{"formula": "Mo2C", "sg": "Pbcn", "case": "Zn on Mo's site, rich limits set by the pure elements or spontaneous vacancies, ignoring other compounds", "xc": "r²SCAN", "remark": "not checked against measurements", "solution energy of Zn under Mo-rich conditions, relative to bulk Zn [eV]": 1.54, "solution energy of Zn under C-rich conditions, relative to bulk Zn [eV]": 1.28}
{"formula": "cubic HfC", "sg": "Fm-3m, #225", "case": "Cr-on-Hf substitution (Cr_Hf), chemical potentials bounded by the elemental phases or spontaneous vacancy formation, competing compounds not considered", "xc": "r²SCAN", "remark": "not checked against measurements", "solution energy of Cr under Hf-rich conditions, relative to bulk Cr [eV]": 2.61, "solution energy of Cr under C-rich conditions, relative to bulk Cr [eV]": 1.17}